DFT results

Hf–O bond cleavage in Hf(OH)3-OHf(OH)3 (a cluster model of HfO2) by F⁻ in aqueous solution, 6 extra explicit H2O, [etchant] = 1 M, incoming ligand coordinates to the metal first by B3LYP-D4/C-PCM (remark: this method missed its lab check; the metal has fewer neighbors than in many solids, so may react far more easily than its film; the metal may hold too few waters; ωB97M-V's barriers on metals are below measured ones; forms with a further bridge, which can be much lower, were left out) → Gibbs energy rise at 25 °C (between the two points that set ωB97M-V's barrier) 58.5 kJ/mol
B-for-Si substitution near the HfO2/Si(001) interface, d = 0.0 Å from interface 1 (upper Si(001)/a-HfO2 interface) into amorphous HfO2 by HISS (remark: one site in one model; includes a wider rearrangement of the stack; the same calculation in HSE06 missed its lab check) → transition level above valence band of Si (+1/-1) 0.94 eV
TiN(100) surface, no adsorbates or surface termination groups, reaction TaCl5 → TaCl4* + Cl* (dissociative adsorption), surface supercell of 1.16 nm² by r2SCAN+rVV10 → Ta-Cl distance at the transition state (a bond that the reaction breaks) 3.34 Å, lower bound on the transition state's imaginary frequency 67 cm-1
diffusion of the pair of substitutional Si and a vacancy on Ni sites along the Σ9 (221)[1-10] symmetric tilt grain boundary in CsCl-type NiAl by RPBE (remark: not checked against measurements; the defect's lowest form includes an antisite, and might come apart) → segregation energy from the same defect in bulk NiAl (negative if bound) -1.64 eV
Hf(NMe2)4 adsorbed on bare anatase TiO2(001), molecular adsorption, coverage 0.78 nm⁻² by r2SCAN+rVV10 (remark: the real surface's reconstruction is left out; the surface is metastable, as it has a lower form; at best metastable, as a reacted form is lower in r2SCAN+rVV10; a bond of the surface opens) → shortest bond from adsorbate Hf to surface O 2.13 Å, shortest bond from adsorbate N to surface Ti 2.05 Å, largest change in Hf-N bond length on adsorption 0.334 Å, largest change in C-N bond length on adsorption 0.040 Å, largest change in C-H bond length on adsorption -0.011 Å
the aqueous cleavage of the Si-Si bond of SiH(OSiH3)(SiH3)-SiH3 (a cluster model of silicon's native oxide) by OH⁻ with N(CH3)4⁺, 3 further explicit waters, etchant at 1 mol/L, its parts already together, associative path by r2SCAN-D4/SMD//B3LYP-D4 (remark: this method missed its lab check; in ωB97M-V/SMD it lies below a neighboring minimum, so is no barrier from that side) → Gibbs energy of the first transition state relative to the separated reactants (Si-O forms and H transfer, 25 °C) 23.7 kJ/mol, Gibbs energy of the third transition state relative to the separated reactants (H transfer, 25 °C) -10.5 kJ/mol
vacant O site near the junction of SiO2 with the (111) surface of Si, interface 1, depth 1.9 Å into a-SiO2, 2 silicon neighbors by HSE06 (remark: one site in one model) → net spin moment (charge state 0) 0.00 μB, shortest distance across the vacancy, Si-Si (charge state 0) 2.36 Å
InGaAs2, recoiling In atom, CuAu-ordered zinc blende structure, bonded to 4 As, 144-atom cell at 0 K, kicked about 3° off [-1-1-1], 67° from pointing at a bonded neighbour, on a line that passes 2.1 Å from the As atom 4.3 Å ahead, one trajectory after a recoil of 9.09 eV by r²SCAN (remark: not checked against measurements; may be off, as a trajectory didn't conserve energy well) → potential energy over the perfect crystal's (at the trajectory's highest frame) 7.35 eV
antiparallel bilayer of H-WTe2 on GaS in AbbA CbC stacking, site order bottom to top, uppercase = anion, coherently strained layers by rev-vdW-DF2 with spin-orbit coupling (remark: not checked against measurements) → valence band maximum relative to the vacuum above (at K) -4.666 eV, share of the valence band maximum on layer 1 from the bottom 0.00 %, share of the valence band maximum on layer 2 from the bottom 100 %, conduction band minimum relative to the vacuum above (at K) -3.965 eV, share of the conduction band minimum on layer 1 from the bottom 0.00 %, share of the conduction band minimum on layer 2 from the bottom 100 %
InGaZnO4 in a low-density amorphous state at 5.53 g/cm³, O atom (neighbours Ga at 1.92 Å (which has 4 O), Zn at 1.97 Å (4 O), Zn at 2.04 Å (3 O), In at 2.17 Å (5 O); 3.02 Å from the defect) at an O vacancy with one H 2.6 Å away (charge 0; as H on metal; the missing O was bonded to 1 Ga and 3 Zn; the metals nearest to the vacant site are Ga at 2.0 Å, Zn at 2.3 Å, Zn at 2.6 Å, Zn at 2.8 Å and Zn at 3.3 Å) by HSE06 on r2SCAN geometries (remark: not checked against measurements; a learned potential made the glass; the structure isn't a minimum in HSE06; it may ionize in a larger cell; this form is never the stable one in HSE06) → isotropic ¹⁷O hyperfine coupling -103 MHz, principal ¹⁷O hyperfine value (smallest in size) -94.0 MHz, principal ¹⁷O hyperfine value (middle in size) -95.0 MHz, principal ¹⁷O hyperfine value (largest in size) -120 MHz
zinc-blende gallium arsenide (space group F-43m), Sn substitutional on As (Sn_{As}), total magnetic moment 1 μB for q = 0 and 0 μB for q = -1 by DD-r2SCAN → mass-weighted displacement ΔQ between the charge states (0/-1) 1.65 amu^½ Å, largest displacement of an atom between the charge states (0/-1) 0.08 Å
a-In-Zn-O (cation ratio In:Zn = 1:5), O atom (neighbours Zn at 1.87 Å (which has 3 O), Zn at 1.95 Å (3 O), Zn at 1.98 Å (4 O); 3.16 Å from the defect) at an O vacancy with one H 2.0 Å away (charge 0; as H on metal; the missing O was bonded to 4 Zn; the metals nearest to the vacant site are Zn at 1.9 Å, Zn at 1.9 Å, Zn at 2.3 Å, Zn at 2.4 Å and Zn at 3.4 Å) by LAK on r2SCAN geometries (remark: not checked against measurements; a learned potential made the glass; it may ionize in a larger cell; this form is never the stable one in HSE06) → isotropic ¹⁷O hyperfine coupling -71.8 MHz, principal ¹⁷O hyperfine value (smallest in size) -60.6 MHz, principal ¹⁷O hyperfine value (middle in size) -61.0 MHz, principal ¹⁷O hyperfine value (largest in size) -93.8 MHz